DFT results

Formula & Symmetry & Functional & Result \\
\hline
V8N & P42/mnm & r²SCAN & dNN(V–N) 1.93 Å; NN V–V separation 2.49 Å \\
Na3CeU3Se8 & R-3m & r2SCAN+rVV10 & m(Ce) 0.98 μB; m(U) 2.44 μB \\